First-principles data

a single Cu adatom on W(110) with Mg in a quarter of its top layer by transition-state theory on PBEsol with r2SCAN+rVV10's prefactor (remark: not checked against measurements; the added element's arrangement is assumed) -> rate constant k_hop(25 °C) per path, easiest direction 0.0086 s⁻¹, rate constant k_hop(100 °C) per path, easiest direction 7.6 s⁻¹, rate constant k_hop(250 °C) per path, easiest direction 17000 s⁻¹, rate constant k_hop(400 °C) per path, easiest direction 1.3e+06 s⁻¹
the gas-phase reaction SbEt3 + HF → SbEt2F + C2H6 by r2SCAN-D4//PBE0-D3(BJ) (remark: not checked against measurements; the barrier from the reactants' complex may be much higher) -> ΔH‡ (298 K), one step, relative to separated reactants 105.2 kJ mol⁻¹
Y(EtCp)3 adsorbed on α-cristobalite SiO2(101) with 4.9 single silanols per nm², intact molecule, surface coverage 0.61 nm^-2 by r2SCAN+rVV10 -> sum of the net atomic Bader charges over the adsorbate 0.05 e, adsorption-induced vacuum level shift -0.14 eV
Au_6/h-BN monolayer, putative global minimum, unreacted with the surface by r2SCAN+rVV10 (remark: this method missed its lab check) -> per-atom dissociation energy of the supported cluster into isolated adatoms 1.82 eV, energy to remove one atom from the cluster as an isolated adatom 3.08 eV, formation energy per atom relative to the bulk metal 1.46 eV, E_bind per atom, free-atom reference (positive = stable) 2.36 eV, binding energy relative to separate adsorbed clusters of 4 and 2 atoms (positive if bound) 2.23 eV, binding energy relative to separate adsorbed clusters of 3 and 3 atoms (positive if bound) 3.61 eV
Si, point defect Mn_Si, lowest-energy structure taken separately for each charge by HSE06 hybrid DFT -> CTL (-1/-2) referenced to the valence band edge, cell volume changed hydrostatically by -1.5% 1.005 eV, CTL (-1/-2) referenced to the valence band edge, cell volume changed hydrostatically by +1.5% 0.984 eV, (-1/-2) charge transition level above the VBM at +1% strain under uniaxial stress along [110], most favorable defect orientation 0.987 eV
antipolar orthorhombic HfO₂ (Pbca) with 6.25% of the cations replaced by Y and 3.12% of the anions by F, fully relaxed Hf₃₀Y₂O₆₂F₂ supercell, one special quasi-random structure by r2SCAN meta-GGA (remark: not checked against measurements) -> pseudocubic lattice parameter, shortest axis 5.026 angstrom, intermediate-length cell edge in the pseudocubic setting 5.089 angstrom, length of the longest pseudocubic cell edge 5.247 angstrom
cleavage of the Si–O bond in SiF₃-OSi(CH₃)₃ (a model cluster for a silylated oxide or low-k dielectric) by aqueous HF₂⁻, 1 M etchant, 3 more waters treated explicitly, associative channel by ωB97M-V/SMD//B3LYP-D4 (remark: this method missed its lab check; no saddle was found, so a constrained structure stands in for it) -> E_el(TS1, Si-F formation) − E_el(separated reactants) -31.0 kJ mol⁻¹
adsorbed N₂ on the NH-terminated TiN(111) surface, with NH groups occupying all of the next N positions, intact molecule, surface coverage 1.08 nm^-2 by r2SCAN+rVV10 (remark: an idealized termination) -> sum of the net atomic Bader charges over the adsorbate -0.02 e, ΔΦ_ads 0.03 eV